DFT results

Compound, Space group, Method, Computed E_g [eV]
beryllium platinum selenide (Be2PtSe3), "P-3m1, no. 164", HSE, 0.00
K3RhH4F10, P-1, r2SCAN+rVV10, 2.53